Computed values

Mo0.238Cr0.762Si2 [P6_222, No. 180], random solid solution; DFT-HSE06; calculated minimum vertical gap between the valence and conduction bands 1.49 eV; calculated band-gap bowing -0.09 eV
Cd3ZnSe4 [P-43m], Se on Cd's site; r2SCAN+rVV10 with HSE06 band edges (remark: further charges may be stable); E_ZPL (electron capture, initial charge +1) 1.19 eV; relaxation energy for electron capture in charge state +1 0.54 eV; ⟨ħω⟩ (e⁻ capture, initial q = +1) 18 meV; classical electron capture barrier for charge state +1 0.19 eV; emission maximum assuming radiative electron capture by a center of charge +1 0.65 eV; emission linewidth at 300 K for electron capture by the +1 charge state 0.40 eV
NiAs-type IrSn(10-10) surface, Sn termination above 2 Ir; DFT-r2SCAN; γ_surf 1.32 J m-2
Sr5P8 [C2/m, No. 12], O-for-P substitution (O_{P}), Wyckoff 4i, at 0.29 0 0.74 in direct coordinates; r2SCAN+rVV10 with HSE06 band edges; E_ZPL (electron capture, initial charge 0) 1.13 eV; relaxation energy for electron capture in charge state 0 0.44 eV; ⟨ħω⟩ (e⁻ capture, initial q = 0) 36 meV; HR factor S, lower limit (e⁻ capture, charge state 0) 12.2; classical electron capture barrier for charge state 0 0.28 eV; emission maximum assuming radiative electron capture by a center of charge 0 0.69 eV
antifluorite dimagnesium carbide, Al-for-Mg substitution (Al_{Mg}); DFT-HSE06; (0/+) charge transition level above the VBM 1.38 eV; (0/+) charge transition level below the CBM 0.02 eV
GaAlP2 [I-42d, No. 122], C-for-P substitution (C_{P}); r2SCAN with HSE06 band edges; (-/0) charge transition level above the VBM 0.08 eV; (-/0) charge transition level below the CBM 2.20 eV
Ag3PS4 [Pmn21], (110) surface, ending in Ag over AgS2, from the bulk band edges; DFT-HSE06; E_vac − E_CBM 3.68 eV
trigonal selenium [P3_121, No. 152], S at a substitutional site (S_{Se}), at the chemical potential limit most favorable to the defect; r2SCAN+rVV10 with HSE06 band edges; E_form at the VBM (q = 0) 0.14 eV; E_form at the VBM (q = -1) 2.04 eV; E_form at the VBM (q = -2) 3.12 eV
calcium peroxide [C2/c, No. 15], F-for-O substitution (F_{O}); r2SCAN with HSE06 band edges; (-/0) charge transition level above the VBM 1.94 eV; (-/0) charge transition level below the CBM 3.23 eV
CdGeN2 [I-42d], Mn on Ge's site; DFT-HSE06; (0/+) charge transition level above the VBM 1.55 eV; (0/+) charge transition level below the CBM 0.47 eV; (-/0) charge transition level above the VBM 1.99 eV; (-/0) charge transition level below the CBM 0.03 eV
Sb3Se4 [C2/m]; r2SCAN+rVV10; exfoliation energy (E_exf) 18.7 meV/Å²; energy per atom required to isolate a layer from the bulk 41 meV/atom; Fermi-level DOS of the isolated layer 0.18 per eV per atom; work function W of the 2D sheet 4.65 eV; monolayer thickness between outermost atomic centers 10.02 angstrom
D022 titanium trialuminide(001) surface, 2 Al termination above TiAl; DFT-r2SCAN; E_vac − E_F 4.23 eV